First-principles data

HSE06@PBE gives LuSi2NbO8 (I-4m2) a theoretical band gap of 4.9 eV.